Formula, Space group, Method, Result
LiTlMgF6, P42nm, r2SCAN shifted to the HSE06 gap, index of refraction at 589 nm for light polarized perpendicular to the c-axis 1.52; index of refraction for c-polarized light (589 nm) 1.56
ZnInAlTe3Se, "P1, #1", r2SCAN+rVV10, modulus of rigidity 20.1 GPa; modulus of elasticity 50.8 GPa; Poisson's coefficient ν 0.27; density 5.26 g/cm³; incompressibility K 35.8 GPa; elastic anisotropy (universal index) 1.0